First-principles data

O(2×2)/Ru(0001) surface with hcp-site O at 1/4 ML coverage, surface Ru atom (bonded to 9 Ru, and to F of the adsorbate; 1.2 Å below the adsorbate-free surface's top heavy atom; one of 2 alike) beside intact adsorbed MoF6, 0.99 nm⁻² coverage
functional: r2SCAN on r2SCAN+rVV10 geometries
remark: partly dissociated, with a bond stretched by over 18%
Bader charge of Ru (ground state): 0.21 e
Bader charge of Ru (with the core hole, counting its charge): -0.10 e

metathesis reaction MoOF4 + AlH3 → MoH(O)F3 + AlH2F in the gas phase
functional: CCSD(T)//ωB97X-D3(BJ)
remark: not checked against measurements
reaction enthalpy at 298 K: -83.3 kJ/mol